{"formula": "monoclinic InGaZnO4 (IGZO)", "sg": "#10", "case": "H–O defect pair (H_i–O_i), Ga and Zn ordered in rows, charge 0, spin 1/2, about C1 symmetry, nucleus: Zn with 5 O at 1.96 to 2.05 Å, 2.05 Å from the atom with the most spin", "xc": "PBEsol on HSE06 geometries", "remark": "this charge is never the stable one; the isotropic part lacks core polarization", "isotropic hyperfine coupling constant of ⁶⁷Zn [MHz]": -14.4, "axial hyperfine parameter b(⁶⁷Zn) (where A∥ = a + 2b) [MHz]": 1.48}
{"formula": "OH-covered SiO2 (101) surface (α-cristobalite model) with 4.9 (Si-O)3Si-OH groups per nm²", "case": "etch step (*NH)2(*O)SiF + HCl(g) → (*NH)(*O)SiClF···*NH2 (HCl adding across the Si-N back bond; NH in place of two of the site's O neighbours), cell area 1.63 nm²", "xc": "RPBE//r2SCAN+rVV10", "remark": "not checked against measurements", "adsorption energy before reaction (negative if bound) [eV]": -0.02, "energy of reaction, separated reactants to product [eV]": 0.51}